r2SCAN run on PtTiVZn (F-43m) finished: density of states at the Fermi energy = 0.023 per eV per atom
r2SCAN run on In₉MgSc₂ (P4/mmm) finished: density of states at the Fermi energy = 0.45 per eV per atom
r2SCAN run on MgZn₁₇Zr (R3m) finished: density of states at the Fermi energy = 0.21 per eV per atom
r2SCAN+rVV10 run on Se₂SnZr (R-3m) finished: density of states at the Fermi energy = 0.49 per eV per atom
r2SCAN run on GaRh₂Zn (P4/mmm) finished: density of states at the Fermi energy = 0.27 per eV per atom
r2SCAN run on InPPt₅ (P4/mmm) finished: density of states at the Fermi energy = 0.18 per eV per atom
r2SCAN run on Mn₂NpSi₂ (I4/mmm) finished: density of states at the Fermi energy = 0.28 per eV per atom
r2SCAN run on GeNi₄Sb (Cmcm) finished: density of states at the Fermi energy = 0.61 per eV per atom
r2SCAN run on Y₂Zr (I4/mmm) finished: density of states at the Fermi energy = 1.01 per eV per atom
r2SCAN run on CeGaNi (P-62m) finished: density of states at the Fermi energy = 0.64 per eV per atom
r2SCAN run on B₂Pt₅ (C2/c) finished: density of states at the Fermi energy = 0.31 per eV per atom
r2SCAN run on Sc3Ni2IrAl3 (P-62m) finished: density of states at the Fermi energy = 0.77 per eV per atom
r2SCAN run on V₅W₇ (C2/m) finished: density of states at the Fermi energy = 0.60 per eV per atom
r2SCAN+rVV10 run on Sr3Sn2N2 (P21/m) finished: density of states at the Fermi energy = 0.19 per eV per atom
r2SCAN run on Ca₆Ge₂NO (Fm-3m) finished: density of states at the Fermi energy = 0.48 per eV per atom
r2SCAN run on ScZrCu4Al2 (P4/mmm) finished: density of states at the Fermi energy = 0.23 per eV per atom
r2SCAN run on HoPt₂Si (Pnma) finished: density of states at the Fermi energy = 0.36 per eV per atom
r2SCAN run on YRh4Ga3 (R-3m) finished: density of states at the Fermi energy = 0.24 per eV per atom
r2SCAN run on CoScZn₁₁ (C2/m) finished: density of states at the Fermi energy = 0.37 per eV per atom
r2SCAN run on Cu3Ag (P63/mmc) finished: density of states at the Fermi energy = 0.32 per eV per atom
r2SCAN run on CCaPdRh₂ (P4/mmm) finished: density of states at the Fermi energy = 0.18 per eV per atom
r2SCAN run on Ag₇Al₁₂Sr₂ (P-6) finished: density of states at the Fermi energy = 0.34 per eV per atom
r2SCAN run on Zr9Mo4O3 (P63/mmc) finished: density of states at the Fermi energy = 0.62 per eV per atom
r2SCAN run on Pt6InBi (P4/mmm) finished: density of states at the Fermi energy = 0.37 per eV per atom